- amorphous indium-zinc oxide (1:2 In:Zn), Zn atom (bonded to 4 O; 2.33 Å from the defect) at an O vacancy with one H 2.6 Å away (charge -1; as H on metal; the missing O was bonded to 2 In and 1 Zn; the metals nearest to the vacant site are Zn at 1.7 Å, In at 1.7 Å, In at 1.9 Å, In at 3.2 Å and Zn at 3.7 Å): HSE06 on r2SCAN geometries (remark: such values missed their lab check; a learned potential made the glass; metals trap two of the electrons, and in HSE06 such forms are almost never as stable as charge +1) quadrupole coupling C_Q of ⁶⁷Zn -16.5 MHz
- amorphous Ga-Zn oxide (Ga:Zn = 1:1), Zn atom (bonded to 4 O; 3.66 Å from the defect) at an O vacancy (charge +2; the missing O was bonded to 2 Ga and 1 Zn; nearest metals Zn at 1.6 Å, Ga at 2.2 Å, Ga at 2.6 Å, Zn at 3.2 Å and Ga at 3.3 Å): LAK on r2SCAN geometries (remark: such values missed their lab check; a learned potential made the glass; includes a lasting rearrangement of the glass) quadrupole coupling C_Q of ⁶⁷Zn 40.9 MHz
- amorphous indium-zinc oxide (1:3 In:Zn), Zn atom (bonded to 4 O; 2.50 Å from the defect) at an O vacancy with one H 3.5 Å away (charge -1; as H on metal; the missing O was bonded to 1 In and 3 Zn; the metals nearest to the vacant site are Zn at 1.5 Å, Zn at 2.0 Å, Zn at 2.1 Å, In at 2.1 Å and In at 3.5 Å): HSE06 on r2SCAN geometries (remark: such values missed their lab check; a learned potential made the glass; it may ionize in a larger cell; metals trap two of the electrons, and in HSE06 such forms are almost never as stable as charge +1; the sign means little, as η is near 1) quadrupole coupling C_Q of ⁶⁷Zn 20.0 MHz
- amorphous gallium-zinc oxide (1:5 Ga:Zn), Zn atom (bonded to 4 O; 2.51 Å from the defect) at interstitial H (charge +1; as a hydroxyl; nearest metals Zn at 2.3 Å, Zn at 2.5 Å, Zn at 2.5 Å, Zn at 2.6 Å and Zn at 2.7 Å): LAK on r2SCAN geometries (remark: such values missed their lab check; a learned potential made the glass) quadrupole coupling C_Q of ⁶⁷Zn 11.5 MHz